Calculated properties

formula, symmetry, system, functional, remark, result
CoSi, P213, "(201) surface, outer planes as cut: Si/Si/Si/Co at depths of 0.0/0.4/0.6/0.8 Å", optB88-vdW//rev-vdW-DF2, not checked against measurements, γ_surf (at mid-range chemical potentials) 1.99 J m-2
wurtzite ZnO, P63mc, "nitrogen-vacancy pair (N_{O}–V_{Zn}), charge +1, spin 1, about C1 symmetry, nucleus: O with 1 N at 1.24 Å, part of the defect, 1.24 Å from the atom with the most spin", PBEsol on HSE06 geometries, -, a_iso(¹⁷O) -15.0 MHz; ¹⁷O axial hyperfine parameter b with A∥ = a + 2b 35.8 MHz; quadrupolar coupling constant χ of oxygen-17 -5.93 MHz; local spin population from Voronoi analysis 0.809 electrons